Formula	Symmetry	Case	Method	Remark	Net spin on the atom (in its Voronoi cell) [electrons]
m-hafnium oxide	-	point defect Se_{O}, charge +3, spin 1/2, on the O site with 3 Hf at a mean 2.08 Å, about C1 symmetry, nucleus: Se with 2 O at 1.93 to 1.98 Å and 3 Hf at 2.55 to 2.83 Å, part of the defect and with the most spin	PBEsol on HSE06 geometries	this charge is never the stable one	0.419
ordered Hf0.5Zr0.5O2	Pc	N_{O}-W_{Hf}, polar orthorhombic phase, Hf and Zr in alternate (001) planes, charge -1, spin 1, on the O site with 2 Hf and 2 Zr at a mean 2.19 Å, about C1 symmetry, nucleus: Zr with 6 O at 2.11 to 2.33 Å and 1 N at 2.18 Å, 3.35 Å from the atom with the most spin	DD-PBE0 on HSE06 geometries	-	0.014
α-quartz silica	-	C_{O}-Na_{i}, charge 0, spin 1/2, about C1 symmetry, nucleus: Si with 3 O at 1.60 to 1.65 Å and 1 C at 1.85 Å, part of the defect, 1.85 Å from the atom with the most spin	PBEsol on HSE06 geometries	-	0.015
wurtzite gallium nitride	-	point defect Hg_{Ga}, charge +1, spin 1, about Cs symmetry, nucleus: Hg with 4 N at 2.12 to 2.29 Å, part of the defect, 2.28 Å from the atom with the most spin	PBEsol on HSE06 geometries	-	0.136
zinc-blende gallium arsenide	-	Ga_{As}-S_{As}, charge 0, spin 1/2, about C1 symmetry, nucleus: Ga with 4 Ga at 2.37 to 2.52 Å, part of the defect and with the most spin	r²SCAN on HSE06 geometries	sensitive to the k-mesh	0.223
4H-silicon carbide	-	substitutional vanadium on the silicon site, 4H polytype, charge -1, spin 1, on the quasi-cubic site of Si, about C3v symmetry, nucleus: V with 4 C at 2.02 to 2.06 Å, part of the defect and with the most spin	PBEsol on HSE06 geometries	-	1.700
monoclinic zirconia	P21/c	F_{O}-F_{i}, charge -1, spin 1/2, on the O site with 3 Zr at a mean 2.09 Å, about C1 symmetry, nucleus: Zr with 7 O at 2.07 to 2.32 Å, 3.37 Å from the atom with the most spin	DD-PBE0 on HSE06 geometries	-	0.079
β-silicon nitride	-	C_{N}-Si_{N}, charge -1, spin 1/2, on the N site with 3 Si at a mean 1.73 Å and the N site with 3 Si at a mean 1.73 Å, about C1 symmetry, nucleus: Si with 3 N at 1.73 to 1.76 Å and 1 Si at 2.11 Å, with the most spin	DD-PBE0 on HSE06 geometries	this charge is never the stable one	0.201
zinc-blende gallium phosphide	-	Cd_{Ga}-Vac_{P}, charge +1, spin 1/2, about Cs symmetry, nucleus: Ga with 3 P at 2.32 Å, with the most spin, mean of 2 alike	PBEsol on HSE06 geometries	this charge is never the stable one	0.173
hexagonal La2O3	P-3m1	Y on La's site next to Y on La's site, charge +1, spin 1/2, about Cs symmetry, nucleus: La with 7 O at 2.31 to 3.07 Å, 3.07 Å from the atom with the most spin, mean of 2 alike	r²SCAN on HSE06 geometries	-	0.001
C-type yttrium oxide	-	Ge_{Y}-O_{i}, charge +2, spin 1/2, on the Y site with 6 O at a mean 2.28 Å, about C1 symmetry, nucleus: Y with 6 O at 2.20 to 2.46 Å, 2.35 Å from the atom with the most spin	PBEsol on HSE06 geometries	-	-0.004
diamond cubic silicon	-	Se_{Si}-H_{i}, charge 0, spin 1/2, about C3v symmetry, nucleus: Si with 3 Si at 2.34 to 2.35 Å and 1 Se at 2.45 Å, with the most spin, mean of 3 alike	r²SCAN on HSE06 geometries	the cell is far too small for this state	0.083
rock-salt magnesium oxide	-	B_{Mg}-Sc_{Mg}, charge -1, spin 1/2, about Cs symmetry, nucleus: Sc with 6 O at 2.05 to 2.41 Å and 1 B at 2.38 Å, part of the defect, 2.38 Å from the atom with the most spin	DD-PBE0 on HSE06 geometries	-	0.117
bixbyite indium oxide	Ia-3	point defect Be_{In}, charge +1, spin 1, on the In site with 6 O at a mean 2.19 Å, about C1 symmetry, nucleus: In with 6 O at 2.14 to 2.32 Å, 2.14 Å from the atom with the most spin	PBEsol on HSE06 geometries	a lower, rearranged state exists	-0.008
rutile SnO2	P42/mnm	Mo on Sn's site, charge +1, spin 1/2, about D2h symmetry, nucleus: Sn with 6 O at 2.05 to 2.10 Å, 3.21 Å from the atom with the most spin, mean of 2 alike	PBEsol on HSE06 geometries	-	0.030
rutile titanium dioxide	P42/mnm	point defect Co_{Ti}, charge 0, spin 1/2, about C1 symmetry, nucleus: Co with 6 O at 1.85 to 1.91 Å, part of the defect and with the most spin	PBEsol on HSE06 geometries	a lower, rearranged state exists	0.682
α-germanium	-	Bi_{Ge}-Vac_{Ge}, at the measured lattice, charge 0, spin 1/2, about Cs symmetry, nucleus: Bi with 3 Ge at 2.76 to 2.77 Å, part of the defect, 3.28 Å from the atom with the most spin	DD-PBE0 on HSE06 geometries	probably depends on the cell's size; sensitive to the k-mesh	0.004